Computed values

Calculations on Sc$_2$Ti$_2$O$_7$ [C2/m] with DD-r2SCANH yield a DD-r2SCANH minimum direct gap minus fundamental gap of 0.13 eV.
With DD-r2SCANH with spin-orbit coupling, we obtain for NbVO$_5$ [Cm] a DD-r2SCANH minimum direct gap minus fundamental gap of 0.28 eV.